First-principles data

Mn5Ge3 [P63/mcm] was studied in DFT (r2SCAN), where its states at the Fermi level equals 0.41 per eV per atom.

BaGeMoO6 [P312] was studied in DFT (r2SCAN), where its distance to the next valence band equals 0.25 eV.

Within r²SCAN+U, Cs2TlCoF6 [Immm] is found to have a mean Bader charge (Cs) of 0.92 e, a mean Bader charge (Tl) of 0.89 e, a mean Bader charge (Co) of 1.97 e and a mean Bader charge (F) of -0.78 e.

Within DFT (r2SCAN), caesium sulfamate [Pnma] is found to have a mean Bader basin volume (Cs) of 36.2 Å³, a mean Bader basin volume (N) of 16.6 Å³, a mean Bader basin volume (H) of 3.1 Å³, a mean Bader basin volume (S) of 4.1 Å³ and a mean Bader basin volume (O) of 18.7 Å³.

Ag(IO3)2 [P21] was studied in DFT (r2SCAN), where its largest spin moment within a sphere equals 0.48 μB and its best other order less best altermagnet equals -3.7 meV per magnetic atom.

Np2O2Se [P-3m1] was studied in DFT (r2SCAN), where its mean electron mass equals 1.50 electron masses.

ZrNbAg [P4/nmm] was studied in DFT (r2SCAN), where its absorption of a small sphere in water (400 to 700 nm) equals 12 μm²/μm³ and its absorption of a small sphere in water (700 to 1350 nm) equals 4.9 μm²/μm³.

LiPd2In [I4/mmm] was studied in DFT (r2SCAN), where its states at the Fermi level per eV per atom of its element (Pd 4d) equals 0.12, its states at the Fermi level per eV per atom of its element (In 5s) equals 0.063 and its states at the Fermi level per eV per atom of its element (In 5p) equals 0.43.

Mo2Fe3Si [P63/mmc] was studied in DFT (r2SCAN), where its unscreened plasma energy of free electrons equals 3.32 eV, its least unscreened plasma energy over polarisations equals 2.93 eV, its lowest plasmon equals 21.63 eV, its plasmonic quality −ε1/ε2 at 633 nm equals 0.00, its sunlight absorbed by an opaque piece equals 39 % and its daylight through a 10 nm film equals 17 %.

Within DFT (r2SCAN), FrF4 [P21/c] is found to have a nearest neighbours (F–F) of 1.48 Å and a nearest neighbours (Fr–F) of 2.99 Å.

Within DFT (r2SCAN), SrPt2Al3 [C2/m] is found to have a field gradient Vzz (Sr) of 4.39 ×10²¹ V/m², a field gradient's asymmetry (Sr) of 0.14, a quadrupole coupling size (Sr) of 32.4 MHz and a highest NQR line (Sr) of 5.39 MHz.

Within hybrid DFT (HSE06), BaNpNbO6 [P-31c] is found to have a theoretical band gap of 2.93 eV.

Within DFT (r2SCAN), MnAl2Si [P63/mmc] is found to have an electrons per atom (filled shells, Mn 3d) of 6.3, a band centre from the Fermi level (filled shells, Mn 3d) of -1.59 eV, an electrons per atom (filled shells, Al 3p) of 2.2, a band centre from the Fermi level (filled shells, Al 3p) of -4.44 eV, an electrons per atom (filled shells, Si 3p) of 2.7 and a band centre from the Fermi level (filled shells, Si 3p) of -4.24 eV.

Within DFT (r2SCAN), SrCa12Zn6 [Im-3] is found to have an interband ε2 (0.5 eV) of 106, an interband ε2 (0.75 eV) of 51, an interband ε2 (1 eV) of 30, an interband ε2 (1.25 eV) of 17, an interband ε2 (1.5 eV) of 11 and an interband ε2 (2 eV) of 5.8.

Rb2InSb2 [C2/m] was studied in r²SCAN+rVV10, where its electrons per atom (filled shells, Rb 4p) equals 6.0, its band centre from the Fermi level (filled shells, Rb 4p) equals -12.39 eV, its electrons per atom (filled shells, In 5s) equals 1.2, its band centre from the Fermi level (filled shells, In 5s) equals -5.93 eV, its electrons per atom (filled shells, In 5p) equals 1.9 and its electrons per atom (filled shells, Sb 5s) equals 1.7.

Within DFT (r2SCAN), SrY7 [Fm-3m] is found to have an energy of formation of 0.15 eV per atom.